YZnSi (P63/mmc) | r2SCAN | real part ε1 of the complex permittivity for 633 nm light 7.3 | imaginary dielectric function ε2(633 nm) 17
InZn5Zr6 (Immm, orthorhombic) | r2SCAN | real part ε1 of the complex permittivity for 633 nm light 4.4 | imaginary dielectric function ε2(633 nm) 26